Calculated properties

Compound	Space group	Method	Mixing enthalpy with respect to R3m ZnInAsSe and R3m MgInAsSe [meV atom⁻¹]
MgZnIn2As2Se2	Pm, #6	HSE06	2.775